Simulation summary

KNaGdTaO5 (1 0 0) (P4/nmm), 5.6 Å thick
functional: hybrid DFT (HSE06)
ionization energy: 5.95 eV

MnCoS2 (P-4m2), two-dimensional structure, number of layers: 2
functional: r²SCAN+D3(BJ)
avg. NN distance r_NN: 2.161 Å
thickness excluding van der Waals radii: 7.517 Å
average layer spacing d_avg: 5.063 Å

Cs3PSe2S (Cm)
functional: rSCAN
remark: doubtful: it includes the strain energy of another functional's geometry
mixing energy relative to Cs3PS3 and Cs3PSe3 in the R3m structure: 1.760 meV atom⁻¹

Mn2CoAl3 (P4/mmm), neutral Co vacancy, 24-atom cell, from the pure elements
functional: DFT (r2SCAN)
E_form: 1.23 eV

CrIr2Pd (R-3m)
functional: hybrid DFT (HSE06)
remark: doubtful: it includes the strain energy of another functional's geometry
ΔE_f: 0.20 eV per atom

α-magnesium chloride (R-3m), two-dimensional structure, number of layers: 4
functional: GW (G₀W₀@r²SCAN)
computed band gap: 8.95 eV
expt.: bulk MgCl2 (R-3m): band gap = 9.2 eV

HfTaSnSe6 (P3m1), Nb_Ta center, 1 out of 4
functional: r²SCAN+D3(BJ)
energy of substitution: -0.19 eV

CsRb2BiF6 (R3), neutral H interstitial, 40-atom cell, from the pure elements
functional: DFT (PBEsol)
remark: doubtful
E_form: 1.64 eV